DFT results

Within r2SCAN+rVV10//rev-vdW-DF2, the reaction H2* → 2 H* on Co/Si-terminated CoSi(100) precovered with 8.5 Cl per nm² (1.17 nm² cell) (remark: not checked against measurements; the surface itself rearranges; the slab's lower magnetic state isn't used) is found to have a reaction energy relative to isolated adsorbed species, without coadsorbate interactions of -0.22 eV.
monolayer α-In2Se3-type Ga2SeTe2 whose planes run Se, Ga, Te, Ga, Te from the bottom (the polar form is the one with its fourfold metal below, in a form with one fourfold metal, as in the polar form, but sheared, on the polar form's lattice) was studied in r2SCAN+rVV10 (remark: not checked against measurements; rough, as the gap is nearly or fully closed; the gap closes away from the polar form, so it's sensitive to the k-mesh; the polar form is unstable), where its total-energy difference E − E(polar) equals -9.91 meV per 5-atom cell.